Within r2SCAN+rVV10, scandium gallium telluride (Sc5GaTe4) (space group R-3m) is found to have a formation energy per atom of -1.2 eV atom⁻¹.